Within r2SCAN+rVV10, Pca2₁ Hf₀.₅Zr₀.₅O₂ with 18.8% Yb on cation sites, compensated by vacancies on 4.69% of O sites (stress-free, one quasi-random Hf13Zr13Yb6O61 cell) (remark: the polar phase is strongly distorted) is found to have an average effective coordination number of Yb of 6.7, a mean interatomic distance from Yb to its bonded neighbors of 2.272 Å, an average effective coordination number of Hf of 6.5, a mean interatomic distance from Hf to its bonded neighbors of 2.125 Å, an average effective coordination number of Zr of 6.5 and a mean interatomic distance from Zr to its bonded neighbors of 2.136 Å.